DFT results

1. TlYSiS4 in P21/m: r2SCAN+rVV10 zz component of the Tl electric-field-gradient tensor in its principal axis system 6.41 ×10²¹ V/m², asymmetry parameter of the electric field gradient at Tl 0.15, zz component of the Y electric-field-gradient tensor in its principal axis system 6.63 ×10²¹ V/m², asymmetry parameter of the electric field gradient at Y 0.72, zz component of the Si electric-field-gradient tensor in its principal axis system -1.06 ×10²¹ V/m², asymmetry parameter of the electric field gradient at Si 0.19